Computed values

## monoclinic GaIrSe<sub>3</sub> (space group C2/m, no. 12)
r2SCAN+rVV10 results
shear modulus: 43 GPa
modulus of elasticity: 112 GPa